Simulation summary

r²SCAN+rVV10 gives H2 adsorbed on a full inhibitor layer of thiophene (bound by thiophene → C4H3S* + ½ H2; 3.9 per nm²) on clean (100) surface of TiN (slab cell with a surface area of 1.78 nm²) a dipole moment change per cell upon adsorption (positive end outward = positive) of 0.05 e Å, a ΔΦ of -0.06 eV, a ZPE correction to E_ads of 0.13 eV and an adsorption entropy from harmonic vibrational frequencies at 250 °C and 1 bar of -109 J/(mol K).

r²SCAN+rVV10 gives dicarbonyl(cyclopentadienyl)cobalt adsorbed on bare Cu(111) (0.88 nm² cell) (remark: a structure isn't fully relaxed) a dipole moment change per cell upon adsorption (positive end outward = positive) of 0.46 e Å, a ΔΦ of -0.94 eV, a ZPE correction to E_ads of -0.04 eV and an adsorption entropy from harmonic vibrational frequencies at 250 °C and 1 bar of -185 J/(mol K).

r²SCAN+rVV10 predicts that tetrakis(ethylmethylamido)hafnium adsorbed on 4H-SiC(0001) surface with one OH group bonded to each topmost Si (slab cell with a surface area of 1.80 nm²) (remark: on the hexagonally stacked one of this polytype's two terraces) has a dipole moment change per cell upon adsorption (positive end outward = positive) of 0.04 e Å, a ZPE correction to E_ads of 0.05 eV and an adsorption entropy from harmonic vibrational frequencies at 250 °C and 1 bar of -227 J/(mol K).

r²SCAN+rVV10 predicts that trimethylaluminium adsorbed on disordered RuO2 layer on Ru(0001), with 3.8 OH per nm² (a model of ruthenium's native oxide) (1.57 nm² cell) (remark: a lower, reacted state exists; includes a change of the surface's moments; includes a rearrangement of the surface; one patch of a glass that a learned potential made) has a dipole moment change per cell upon adsorption (positive end outward = positive) of 0.74 e Å, a ΔΦ of -0.85 eV, a ZPE correction to E_ads of 0.15 eV and an adsorption entropy from harmonic vibrational frequencies at 250 °C and 1 bar of -222 J/(mol K).

r²SCAN+rVV10 gives RuO4 adsorbed on Si₀.₅Ge₀.₅(100) with OH on the Si end and H on the Ge end of each dimer, placed on alternate sides of the row (slab cell with a surface area of 1.22 nm²) (remark: a lower, reacted state exists; an electron probably moves on adsorption; one random arrangement of the alloy) a dipole moment change per cell upon adsorption (positive end outward = positive) of -0.50 e Å, a ZPE correction to E_ads of 0.01 eV and an adsorption entropy from harmonic vibrational frequencies at 250 °C and 1 bar of -151 J/(mol K).

r²SCAN+rVV10 predicts that H2 adsorbed on Si(100)-(2×1), with one H on each dimer atom, carrying the product of Si-H* + RuCp2 → Si-Ru(C5H5)* + CpH (1.18 nm² cell) has a dipole moment change per cell upon adsorption (positive end outward = positive) of 0.00 e Å and a ZPE correction to E_ads of 0.01 eV.

r²SCAN+rVV10 gives methoxo(methyl)bis(methylcyclopentadienyl)hafnium adsorbed on bare noncrystalline HfO₂ (slab cell with a surface area of 1.19 nm²) (remark: crowded by its periodic images; one patch of a glass that a learned potential made; the adsorbed molecule has a nearly broken bond) a dipole moment change per cell upon adsorption (positive end outward = positive) of 0.29 e Å, a ZPE correction to E_ads of 0.04 eV and an adsorption entropy from harmonic vibrational frequencies at 250 °C and 1 bar of -239 J/(mol K).

r²SCAN+rVV10 predicts that H2O adsorbed on a full inhibitor layer of ethanol (bound by EtOH + OH* → C2H5O* + H2O; 4.5 per nm²) on hydroxylated monoclinic ZrO2(-111), with 4.5 bridging OH per nm² (1.33 nm² cell) has a dipole moment change per cell upon adsorption (positive end outward = positive) of 0.01 e Å, a ZPE correction to E_ads of 0.10 eV and an adsorption entropy from harmonic vibrational frequencies at 250 °C and 1 bar of -161 J/(mol K).

r²SCAN+rVV10 gives H2O adsorbed on a full inhibitor layer of C6H6 (bound by C6H6 → C6H5* + ½ H2; 2.7 per nm²) on W (110), bare (slab cell with a surface area of 1.48 nm²) (remark: includes a rearrangement of the surface) a dipole moment change per cell upon adsorption (positive end outward = positive) of 0.02 e Å, a ΔΦ of -0.03 eV, a ZPE correction to E_ads of 0.10 eV and an adsorption entropy from harmonic vibrational frequencies at 250 °C and 1 bar of -160 J/(mol K).

r²SCAN+rVV10 predicts that Si2H6 adsorbed on Ge(100)-(2×1):H with one H per dimer atom (slab cell with a surface area of 1.28 nm²) has a dipole moment change per cell upon adsorption (positive end outward = positive) of -0.02 e Å, a ZPE correction to E_ads of 0.03 eV and an adsorption entropy from harmonic vibrational frequencies at 250 °C and 1 bar of -139 J/(mol K).

r²SCAN+rVV10 gives Si(NCO)4 adsorbed on Ru (0001), bare (slab cell with a surface area of 1.01 nm²) a dipole moment change per cell upon adsorption (positive end outward = positive) of -0.19 e Å, a ΔΦ of 0.31 eV, a ZPE correction to E_ads of -0.05 eV and an adsorption entropy from harmonic vibrational frequencies at 250 °C and 1 bar of -286 J/(mol K).

r²SCAN+rVV10 predicts that Mo(CO)6 adsorbed on bare CoSi2(111), ending in a Si-Co-Si trilayer (1.10 nm² cell) (remark: a lower, reacted state exists; includes a rearrangement of the surface; the adsorbed molecule has a nearly broken bond) has a dipole moment change per cell upon adsorption (positive end outward = positive) of 0.05 e Å, a ΔΦ of -0.14 eV, a ZPE correction to E_ads of 0.02 eV and an adsorption entropy from harmonic vibrational frequencies at 250 °C and 1 bar of -242 J/(mol K).